{"compound": "O/Re(0001) at -2% strain", "method": "the mean of r²SCAN and BEEF-vdW", "O adsorption energy at 1/4 ML [eV]": -3.41, "O adsorption energy from 1/4 to 1/2 ML [eV]": -3.29, "upright O vibration at 1/4 ML [cm⁻¹]": 559, "energy of swapping the top two layers under oxygen [eV/atom]": 0.00}
{"compound": "S hopping along Ga(for Si⁴⁺)-O-Si⁴⁺ in amorphous SiO2, model B (across 2: Si-O-Si 117°)", "method": "r²SCAN (VASP, relaxed, arrangements: 3, test path: True)", "energy change in the hop [eV]": 0.458, "migration barrier [eV]": 0.839}
{"compound": "formation of H3Si–Al(NH2)–OH from Al(NH2) and H3Si–OH by insertion", "method": "OrbMol (a learned potential, on PBE0 structures)", "insertion barrier [kJ/mol]": 44.35, "reaction energy [kJ/mol]": -136.74}
{"compound": "C hopping along Si⁴⁺-O-Si⁴⁺ in amorphous SiO2, model C (across 22: Si-O-Si 131°)", "method": "PET-MAD (a learned potential)", "formation energy relative to the atom in crystalline Si [eV]": 4.11, "migration barrier [eV]": 0.365}
{"compound": "P_Ge at the a-Ti0.33(Si,Ge)0.67/Si0.5Ge0.5 contact (plane 4, site 4, 1 Ge + 3 Si neighbours, sample 2)", "method": "r²SCAN (VASP, relaxed, force limit: 0.01)", "segregation energy from the bulk [eV]": -0.47, "shift of the electron barrier [eV]": -0.936, "volume added by the dopant [Å³]": -1.67}
{"compound": "C for Ge in the film (site 1, with 3 Ni and 2 Ge as neighbours) at a contact of amorphous Ni0.50Ge0.50 on Ge, sample 3", "method": "r²SCAN (VASP, relaxed)", "segregation energy from the bulk [eV]": -0.0155, "shift of the electron barrier [eV]": 0.064, "volume added by the dopant [Å³]": -10.6}
{"compound": "substitutional Se on Si site 4 of plane 3, with 4 Si nearest neighbors, in sample 2 of an amorphous Ti0.33Si0.67 contact to Si", "method": "PET-MAD (a learned potential, unrelaxed)", "segregation energy from the bulk [eV]": -0.131}
{"compound": "diffusion of boron via Si⁰–Si²⁺–O in Si(001)/SiO2 interface model B (entry 70, d(Si–Si) = 2.42 Å, ∠Si–O–Si = 168°)", "method": "PET-MAD (a learned potential)", "energy change in the hop [eV]": -0.880, "migration barrier [eV]": 1.69}
{"compound": "Si hopping along Ge(for Si³⁺)-O-Hf(for Si⁴⁺) at a Si(110)/SiO2 interface, model A (across 1: Si-O-Si 125°) at -0.1% strain", "method": "PET-MAD (a learned potential)", "formation energy relative to the atom in crystalline Si [eV]": 2.38, "energy change in the hop [eV]": 1.59}
{"compound": "a-Ti0.50(Si,Ge)0.50/Si0.5Ge0.5 interface with B replacing Ge at site 3 of the amorphous film (5 Ti and 2 Ge neighbours, sample 3)", "method": "r²SCAN (our DFT code, on VASP's structure)", "segregation energy from the bulk [eV]": 0.128, "shift of the electron barrier [eV]": -0.0279}
{"compound": "oxygen on Ti(0001), after 10 L of O2 at 450 K", "method": "BEEF-vdW (VASP)", "adsorption energy of the last O atoms [eV]": -4.98, "mean O adsorption energy [eV]": -5.53}
{"compound": "Si(110)/SiO2 interface (model A, ε = -0.1%) with Si hopping via O-Si⁴⁺-O around site 20 (θ(Si-O-Si) = 139°, 135°)", "method": "PET-MAD (a learned potential)", "formation energy relative to the atom in crystalline Si [eV]": 4.63, "migration barrier [eV]": 0.187}
{"compound": "substitutional B on Si site 1 of plane 4, with 4 Si nearest neighbors, in sample 1 of an amorphous Ti0.50Si0.50 contact to Si", "method": "r²SCAN (VASP, relaxed, k points: 4)", "segregation energy from the bulk [eV]": -0.814, "shift of the electron barrier [eV]": 0.587, "volume added by the dopant [Å³]": -11.7}
{"compound": "substitutional P on Si site 2 (5 Ti and 2 Si neighbors) in the film of the amorphous Ti0.50Si0.50/Si contact (sample 23)", "method": "HSE06 with spin–orbit coupling", "segregation energy from the bulk [eV]": -1.39, "shift of the electron barrier [eV]": 0.0804}
{"compound": "(11-21) GB in Ru interstitially doped with C at positions 2 and 3", "method": "PET-MAD (a learned potential)", "segregation energy per defect [eV]": -0.203, "boundary energy [J/m²]": 0.371, "excess volume [Å]": 0.630}
{"compound": "the insertion of SiH(CH3) into H3Si-SH", "method": "OrbMol (a learned potential, on PBE0 structures)", "binding energy of the complex [kJ/mol]": 47.42, "insertion barrier [kJ/mol]": -29.18, "reaction energy [kJ/mol]": -221.65}
{"compound": "oxygen on a monolayer of Pt on Os on Re(0001) at +4% strain", "method": "BEEF-vdW (Quantum ESPRESSO, free layers: 2, layers: 4)", "O adsorption energy at 1/4 ML [eV]": -0.899, "O adsorption energy from 1/4 to 1/2 ML [eV]": -0.505, "O adsorption energy from 1/2 to 1 ML [eV]": 0.339, "upright O vibration at 1/4 ML [cm⁻¹]": 401}
{"compound": "C-decorated Σ3(111) GB in Mo (interstitial position 1)", "method": "r²SCAN (VASP, on a learned potential's structure, mesh ang: 32)", "segregation energy per defect [eV]": -2.11}
{"compound": "Si-site Sb at the junction of amorphous Ti0.50Si0.50 with Si (sample no. 14, layer 2, site no. 3, local environment: 2 Ti, 4 Si)", "method": "r²SCAN (VASP, relaxed)", "segregation energy from the bulk [eV]": -0.985, "shift of the electron barrier [eV]": -0.0403, "volume added by the dopant [Å³]": 11.3}
{"compound": "O_ads on (0001)-oriented Co", "method": "r²SCAN (our DFT code, four layers)", "O adsorption energy at 1/4 ML [eV]": -2.76, "O adsorption energy from 1/4 to 1/2 ML [eV]": -1.91, "O adsorption energy from 1/2 to 1 ML [eV]": -1.09, "change in work function at 1/4 ML [eV]": 0.54}
{"compound": "oxygen on a monolayer of Ru on Pt(111), after 25 L of O2 at 450 K", "method": "kinetic Monte Carlo on r²SCAN (VASP)", "oxygen coverage [ML]": 0.42}
{"compound": "Si⁰–Si²⁺–O diffusion pathway for thallium at the interface between (001) silicon and SiO2 (model A, entry 34: Si–Si = 2.38 Å, Si–O–Si = 142°)", "method": "PET-MAD (a learned potential)", "energy change in the hop [eV]": -2.62, "migration barrier [eV]": 0.205}
{"compound": "arsenic replacing silicon at site 1 (surrounded by 2 Ge and 2 Si) in atomic layer 3 of sample 9 of an amorphous Ti0.50(Si,Ge)0.50 contact on Si0.5Ge0.5", "method": "r²SCAN (VASP, relaxed)", "segregation energy from the bulk [eV]": -0.323, "shift of the electron barrier [eV]": -0.363, "volume added by the dopant [Å³]": 9.69}
{"compound": "Mo Σ3(110) twist GB co-doped with S and O on the large- and small-volume substitutional sites, respectively", "method": "LDA (SIESTA, on a learned potential's structure, single-ζ)", "specific resistance [fΩ m²]": 1.031}